Compound & System & Method & Remark & Shortest N-Zn bond length between adsorbate and surface [Å] & Largest Δd(N-H) on adsorption [Å] \\
\hline
NH$_2$ precursor or reactant on a fluorinated hexagonal wurtzite ZnO(10$\bar{1}$0) surface with 11.9 fluorine atoms per nm² & coverage 0.75 × 10¹⁴ cm⁻², molecular state & r²SCAN+rVV10 & the gap nearly closes, so it's sensitive to the cell and method; the surface is metastable, as it has a lower form; a bond of the surface opens & 1.98 & -0.007 \\